[DFT-r2SCAN] Ti-Mn-Co compound Ti2MnCo3 (#166), (21-31) facet: E_surf = 2.53 J/m^2